| compound | space group | system | method | remark | computed lowest direct bandgap [eV] | measured |
|---|---|---|---|---|---|---|
| normal spinel magnesium aluminium oxide | - | +1.6% uniaxial strain parallel to [110] | PBEsol | - | 5.095 | - |
| trigonal AlBNP | P3m1 | - | AM05 | - | 1.300 | - |
| monoclinic PbBrI | P2₁/m | biaxially strained by +1% in the (100) plane | HSE06 | - | 3.178 | - |
| tetragonal BaSrCa₂P₂O | I4mm | uniaxially strained by +1% along [001], zero transverse strain | PBEsol | - | 0.696 | - |
| trigonal SrZnCdF₆ | P312 | (0001) biaxial strain, ε_∥ = +2%, ε_⊥ = 0 | r2SCAN | - | 4.920 | - |
| Al4SiGe3P4 | Cm | -2% biaxial strain in the (001) plane | DD-r2SCANH | - | 1.619 | - |
| tetragonal BeAg₂SiTe₄ | I-4 | - | revPBE0 | - | 2.510 | - |
| hexagonal ZrS₂ (zirconium disulphide) | P6₃mc | - | optB86b-vdW | - | 1.632 | - |
| orthorhombic YAgSSe | Cmm2 | +0.75% uniaxial strain parallel to [010] | HSE06 | - | 1.855 | - |
| monoclinic ordered Cd₀.₂₅Hg₀.₂₅Zn₀.₅S | Cm | -0.75% uniaxial strain parallel to [010] | PBEsol+D3(BJ) | - | 0.826 | - |
| BaSrCdTeO6 | Cm | - | HSE06 | - | 3.296 | - |
| cubic Ba₂AlNbO₆ (barium aluminum niobate) | Fm-3m | +2.4% uniaxial strain parallel to [111] | DSH | - | 5.484 | - |
| rhombohedral TlInO₂ | R-3m | - | M06-HF | - | 8.730 | - |
| LiCdSeCl | R3m | on the lattice of LiMgSeCl | TASK | - | 3.161 | - |
| tetragonal GaNbO₄ (gallium orthoniobate) | I-4 | uniaxially strained by +2% along [110], zero transverse strain | DD-RSH-CAM | - | 9.381 | - |
| ZnTe (zinc telluride) | - | at 2 GPa | r2SCAN | - | 1.978 | ZnTe (cubic, F-43m) at ambient pressure: band gap 2.25 eV (300 K) |
| tetragonal Ag₂ZnSiS₄ | I-42m | - | HISS | - | 3.019 | Ag2ZnSiS4 (Pc): optical gap 3.28 eV |
| orthorhombic Si₂CN₄ | Aea2 | -1.2% uniaxial strain parallel to [100] | GFN1-xTB (tight binding) | - | 4.018 | - |
| monoclinic ScAlTa₂O₈ | P2/m | - | SCAN | - | 2.724 | - |
| rhombohedral KVCl₆ | R-3 | - | r2SCAN | - | 1.150 | - |
| K2HSeI | P21/m | - | HSE06 | - | 4.126 | - |
| Al2O3 | R3m | -1.5% biaxial strain in the (0001) plane | PBEsol | - | 4.266 | unstrained Al2O3 (α, R-3c): band gap 8.8 eV (300 K) |
| palmierite-type Ba₃Nb₂O₈ | - | - | HSE06 | - | 6.239 | - |
| half-Heusler NbRhSn | - | - | rMGGAC | doubtful: the run may have ended in a false, metastable or unconverged electronic or spin state | 1.034 | - |